Computed values

At the HSE level, the Vac_Se (q = 0) defect (next to 3 Cu and 1 Ti) in TiCu6GeSe8 (I-4m2) (supercell size: 32 atoms, reference: pure elements) (remark: doubtful: it includes the strain energy of another functional's geometry) shows a formation energy of 1.47 eV. According to r²SCAN, the (100) surface of La3Fe2N3P2 (I4/mmm) (5.6 Å thick layer) has a net magnetic moment μ of 0.40 Bohr magnetons per atom. According to PBEsol+U, the Pt_In defect in hexagonal yttrium indate (P63cm) (site fraction 1/6) has a computed E_gap (HOMO-LUMO) of 0.167 eV. According to GGA-PBEsol, the (11-20) surface of In3Al2P3Sb2 (R3m) (6.3 Å thick layer) has a conduction band minimum below the vacuum level of 4.77 eV. At the GGA-PBEsol level, Ba3Ca3AsP5 (R3) shows a polycrystalline shear wave velocity of 2.691 km s⁻¹ and a ΘD (elastic) of 291.9 K. At the GGA-PBEsol level, a (010) surface slab of Ga3Al2NP4 (≈8-Å-thick layer with the outermost P substituted by As, indices in the ordered crystal's lattice basis) shows an ionization energy of 5.41 eV. At the HSE level, the (110) surface of Pd2Ni (Immm) (10.8 Å thick layer) shows a DOS within ~0.2 eV of EF of 0.400 states/eV per atom, a spin polarization ratio near the Fermi energy of -39.17 % and a highest spin moment of any atom of 1.480 μ_B. According to HSEsol, MgV4GaC2 (P-6m2) has a DOS within ~0.2 eV of EF of 0.382 states/eV per atom. According to r²SCAN+SOC, the Pb_Nb defect (14-fold site) in Ta4Nb3V (P4/mmm) (site fraction 1/12) has an energy of substitution of 0.48 eV. According to r²SCAN, La3Cu (Pnma) has a DOS within ~0.4 eV of EF of 1.177 states/eV per atom. At the HSE12 level, a (110) surface slab of KNa2P (≈8-Å-thick layer with the outermost Na substituted by Li, indices in the ordered crystal's lattice basis) shows a computed E_gap of 0.99 eV. At the r²SCAN level, the (001) surface of wolframite-type NiMoO4 (P2/c) (9.7 Å film) (remark: not the ground state) shows a highest spin moment of any atom of 1.632 μ_B.